First-principles data

HSE06 predicts that ZnTi(SO4)3 [R3c] has an ε∞ of 2.91, an optical index n of 1.71, a linear birefringence of 0.019, a sub-bandgap reflectance of 0.068 and an αel of 21.4 Å³ per formula unit.

HSE06 predicts that scheelite-type NdAsO₄ has an ε∞ of 3.54, an optical index n of 1.88, a linear birefringence of 0.024, a sub-bandgap reflectance of 0.094 and an αel of 8.35 Å³ per formula unit.

r²SCAN predicts that the strontium oxide SrO₃ [Aea2] has an ε∞ of 2.86, an ionic contribution to the dielectric constant of 6.08, an optical index n of 1.69, a linear birefringence of 0.075, a sub-bandgap reflectance of 0.066 and an αel of 5.20 Å³ per formula unit.

HSE06 gives pyrochlore-type In₂Si₂O₇ an ε∞ of 3.76, an optical index n of 1.94, a linear birefringence of 0.000, a sub-bandgap reflectance of 0.102 and an αel of 12.0 Å³ per formula unit.

r²SCAN+U and HSE06 gives the lanthanum cobalt oxide La₃CoO₆ [Cmc2₁] an ε∞ of 4.14, an ionic contribution to the dielectric constant of 13.7, an optical index n of 2.04, a linear birefringence of 0.097, a sub-bandgap reflectance of 0.116 and an αel of 19.3 Å³ per formula unit.

HSE06 predicts that B1 Se3 Tl1 [Cc] has an ε∞ of 6.75, an optical index n of 2.60, a linear birefringence of 0.291, a sub-bandgap reflectance of 0.197 and an αel of 19.7 Å³ per formula unit.

r²SCAN and PBEsol predicts that the gadolinium scandium sulfide GdScS₃ [Pnma] has an ε∞ of 8.78, an ionic contribution to the dielectric constant of 13.5, an optical index n of 2.96, a linear birefringence of 0.103, a sub-bandgap reflectance of 0.245 and an αel of 18.6 Å³ per formula unit.

HSE06 predicts that Ba2 Ca1 Cr2 Cu1 F14 [C2/c] has an ε∞ of 2.38, an optical index n of 1.54, a linear birefringence of 0.009, a sub-bandgap reflectance of 0.046 and an αel of 20.4 Å³ per formula unit.

PBEsol+U gives the magnesium vanadium oxide MgV₂O₄ [I4₁/a] an ε∞ of 5.29, an ionic contribution to the dielectric constant of 6.95, an optical index n of 2.30, a linear birefringence of 0.133, a sub-bandgap reflectance of 0.155 and an αel of 10.5 Å³ per formula unit.

r²SCAN gives MgB9N [R-3m] an ε∞ of 6.92, an ionic contribution to the dielectric constant of 7.83, an optical index n of 2.63, a linear birefringence of 0.110, a sub-bandgap reflectance of 0.202 and an αel of 13.7 Å³ per formula unit.

r²SCAN predicts that the barium gallium tin hydride BaGaSnH [P3m1] has an ε∞ of 15.6, an ionic contribution to the dielectric constant of 4.69, an optical index n of 3.95, a linear birefringence of 1.060, a sub-bandgap reflectance of 0.355 and an αel of 19.2 Å³ per formula unit.

r²SCAN+U and HSE06 predicts that the barium vanadium oxide Ba₂VO₄ [I4/mmm] (remark: has imaginary modes) has an ε∞ of 4.49, an optical index n of 2.12, a linear birefringence of 0.017, a sub-bandgap reflectance of 0.129, an αel of 13.6 Å³ per formula unit and a maximum polar-mode LO frequency ωLO of 678 cm⁻¹.

r²SCAN and r²SCAN+rVV10 gives Br1 In1 Te1 [P2₁/c] an ε∞ of 5.80, an ionic contribution to the dielectric constant of 4.51, an optical index n of 2.41, a linear birefringence of 0.388, a sub-bandgap reflectance of 0.171 and an αel of 15.3 Å³ per formula unit.

r²SCAN predicts that CaLa3VO8 [Cmcm] (remark: has imaginary modes) has an ε∞ of 3.95, an optical index n of 1.99, a linear birefringence of 0.069, a sub-bandgap reflectance of 0.109, an αel of 24.2 Å³ per formula unit and a maximum polar-mode LO frequency ωLO of 883 cm⁻¹.

r²SCAN and r²SCAN+rVV10 predicts that the palladium oxide PdO₂ [P3̄m1] has an ε∞ of 10.2, an ionic contribution to the dielectric constant of 3.47, an optical index n of 3.20, a linear birefringence of 1.438, a sub-bandgap reflectance of 0.274 and an αel of 6.01 Å³ per formula unit.

r²SCAN and HSE06 predicts that α-EuB₂O₄ has an ε∞ of 2.86, an ionic contribution to the dielectric constant of 4.47, an optical index n of 1.69, a linear birefringence of 0.128, a sub-bandgap reflectance of 0.066 and an αel of 7.80 Å³ per formula unit.

HSE06 gives Ag1 As1 S3 Zn1 [Cc] an ε∞ of 6.78, an optical index n of 2.60, a linear birefringence of 0.225, a sub-bandgap reflectance of 0.198 and an αel of 19.8 Å³ per formula unit.

HSE06 predicts that C₁₂H₆MnN₂O₄ [C2/c] has an ε∞ of 2.78, an optical index n of 1.67, a linear birefringence of 0.351, a sub-bandgap reflectance of 0.063 and an αel of 25.8 Å³ per formula unit.

HSE06 gives Ag₂CoGaF₇ weberite an ε∞ of 2.46, an optical index n of 1.57, a linear birefringence of 0.010, a sub-bandgap reflectance of 0.049 and an αel of 11.4 Å³ per formula unit.

r²SCAN gives the bismuth titanium vanadium oxide Bi₆TiV₂O₁₆ [C2] an ε∞ of 5.44, an ionic contribution to the dielectric constant of 34.8, an optical index n of 2.33, a linear birefringence of 0.070, a sub-bandgap reflectance of 0.160 and an αel of 51.8 Å³ per formula unit.

r²SCAN gives the sodium niobium sulfide NaNbS₂ [P6₃/mmc] an ε∞ of 10.6, an ionic contribution to the dielectric constant of 1.50, an optical index n of 3.26, a linear birefringence of 1.349, a sub-bandgap reflectance of 0.281 and an αel of 13.0 Å³ per formula unit.

r²SCAN+U and HSE06 predicts that Zn2NiTa2O8 [C2/c] has an ε∞ of 4.28, an ionic contribution to the dielectric constant of 12.1, an optical index n of 2.07, a linear birefringence of 0.065, a sub-bandgap reflectance of 0.121 and an αel of 18.0 Å³ per formula unit.

HSE06 gives the rubidium thallium fluoride RbTlF₄ [Pbcm] an ε∞ of 2.26, an optical index n of 1.50, a linear birefringence of 0.006, a sub-bandgap reflectance of 0.041 and an αel of 7.71 Å³ per formula unit.

r²SCAN predicts that Ca2 O7 P2 [P2₁/c] has an ε∞ of 2.62, an ionic contribution to the dielectric constant of 5.70, an optical index n of 1.62, a linear birefringence of 0.015, a sub-bandgap reflectance of 0.056 and an αel of 12.0 Å³ per formula unit. In the lab, it shows a refractive index of 1.605 (α, single crystal, at 589 nm, greatest principal value).

r²SCAN predicts that Ac1 Br1 O1 [P4/nmm] has an ε∞ of 4.06, an ionic contribution to the dielectric constant of 9.09, an optical index n of 2.02, a linear birefringence of 0.039, a sub-bandgap reflectance of 0.113 and an αel of 8.50 Å³ per formula unit.

HSE06 gives Na8SnSi6O18 [R-3m] an ε∞ of 2.49, an optical index n of 1.58, a linear birefringence of 0.002, a sub-bandgap reflectance of 0.050 and an αel of 31.3 Å³ per formula unit.

r²SCAN gives the rubidium gold germanide Rb₃AuGe₄ [Pmmn] an ε∞ of 8.06, an ionic contribution to the dielectric constant of 3.71, an optical index n of 2.84, a linear birefringence of 1.374, a sub-bandgap reflectance of 0.229 and an αel of 44.6 Å³ per formula unit.

r²SCAN and PBEsol+U predicts that the palladium chromium tin oxide PdCrSnO₆ [P4₂nm] has an ε∞ of 13.3, an ionic contribution to the dielectric constant of 11.7, an optical index n of 3.64, a linear birefringence of 0.309, a sub-bandgap reflectance of 0.324 and an αel of 18.5 Å³ per formula unit.

r²SCAN predicts that ZrSnF6 [Fm-3m] (remark: has imaginary modes) has an ε∞ of 2.31, an ionic contribution to the dielectric constant of 12.7, an optical index n of 1.52, a linear birefringence of 0.000, a sub-bandgap reflectance of 0.042 and an αel of 12.5 Å³ per formula unit.

HSE06 gives Gd2S3-type Y2O3 [Pnma] an ε∞ of 4.12, an optical index n of 2.03, a linear birefringence of 0.053, a sub-bandgap reflectance of 0.115 and an αel of 7.79 Å³ per formula unit. When Y2O3 (Ia-3) is measured, the electronic permittivity is 3.64 and the refractive index is 1.92 (average index).

r²SCAN predicts that Ba1 Ca1 Mo1 O6 Sr1 [F4̄3m] (remark: has imaginary modes) has an ε∞ of 4.37, an optical index n of 2.09, a linear birefringence of 0.000, a sub-bandgap reflectance of 0.124, an αel of 18.2 Å³ per formula unit and a maximum polar-mode LO frequency ωLO of 760 cm⁻¹.

r²SCAN and r²SCAN+rVV10 predicts that TaSbF10 [P-1] has an ε∞ of 2.13, an ionic contribution to the dielectric constant of 3.19, an optical index n of 1.46, a linear birefringence of 0.017, a sub-bandgap reflectance of 0.035 and an αel of 11.2 Å³ per formula unit.